{"formula": "Mg12O11", "sg": "P4/mmm", "xc": "r2SCAN meta-GGA", "shear modulus G [GPa]": 118, "Young's modulus of elasticity [GPa]": 279}
{"formula": "NaLaTa2O7", "sg": "P4_122, No. 91", "xc": "r2SCAN meta-GGA", "shear modulus G [GPa]": 100, "Young's modulus of elasticity [GPa]": 248}
{"formula": "Rh6RuTe8", "sg": "P-3m1", "xc": "r2SCAN+rVV10", "shear modulus G [GPa]": 41, "Young's modulus of elasticity [GPa]": 111}
{"formula": "FeTe", "sg": "Cmme, No. 67", "xc": "r2SCAN meta-GGA", "shear modulus G [GPa]": 13, "Young's modulus of elasticity [GPa]": 30}
{"formula": "Mo6N7", "sg": "P6_3mc, No. 186", "xc": "r2SCAN meta-GGA", "shear modulus G [GPa]": 214, "Young's modulus of elasticity [GPa]": 536}
{"formula": "TaGeSi", "sg": "P6122", "xc": "r2SCAN meta-GGA", "shear modulus G [GPa]": 135, "Young's modulus of elasticity [GPa]": 324}
{"formula": "BaSrLa6Sc4Mg4Ge8H6", "sg": "P4mm, No. 99", "xc": "r2SCAN meta-GGA", "shear modulus G [GPa]": 43, "Young's modulus of elasticity [GPa]": 103}
{"formula": "Ag3SiO4", "sg": "C2/c, No. 15", "xc": "r2SCAN meta-GGA", "shear modulus G [GPa]": 18, "Young's modulus of elasticity [GPa]": 52}
{"formula": "LaLuSiO5", "sg": "P2_1/c, No. 14", "xc": "r2SCAN meta-GGA", "shear modulus G [GPa]": 52, "Young's modulus of elasticity [GPa]": 133}
{"formula": "In3Al3SiS8", "sg": "P222, No. 16", "xc": "r2SCAN+rVV10", "shear modulus G [GPa]": 21, "Young's modulus of elasticity [GPa]": 53}
{"formula": "La4Al2N3", "sg": "P-3m1", "xc": "DFT (PBEsol)", "shear modulus G [GPa]": 32, "Young's modulus of elasticity [GPa]": 84}
{"formula": "LaLuO2", "sg": "R-3m, No. 166", "xc": "r2SCAN meta-GGA", "shear modulus G [GPa]": 96, "Young's modulus of elasticity [GPa]": 232}
{"formula": "Pt5SnSi", "sg": "P4/mmm, No. 123", "xc": "r2SCAN meta-GGA", "shear modulus G [GPa]": 78, "Young's modulus of elasticity [GPa]": 209}
{"formula": "Ti3Ga2Al", "sg": "P4/mmm", "xc": "r2SCAN meta-GGA", "shear modulus G [GPa]": 81, "Young's modulus of elasticity [GPa]": 200}
{"formula": "BaNbO3", "sg": "Cmcm", "xc": "r2SCAN+rVV10", "shear modulus G [GPa]": 71, "Young's modulus of elasticity [GPa]": 184}
{"formula": "MoPt2", "sg": "Immm, No. 71", "xc": "r2SCAN meta-GGA", "shear modulus G [GPa]": 146, "Young's modulus of elasticity [GPa]": 377}